Computed values

With r²SCAN+rVV10, we obtain for the (101) surface of BiIn₂Sb [I4̄2d, tetragonal] (outermost layer half a plane of In, subsurface Bi) a work function φ of 4.17 eV.

Calculations on the (112) surface of CuZrSiP [P4/nmm, tetragonal] (outermost layer P, subsurface Zr) with DFT (r2SCAN) yield a work function φ of 4.43 eV.

With DFT (r2SCAN), we obtain for the (001) surface of monoclinic Cr₃Se₄ [C2/m, monoclinic] (outermost layer half a plane of Cr, subsurface Se) a work function φ of 4.62 eV.

With r²SCAN+rVV10, we obtain for the (0001) surface of SbTe [P3̄m1, trigonal] (outermost layer Te, subsurface Sb, Te, Sb, Te and Sb) a work function φ of 4.44 eV.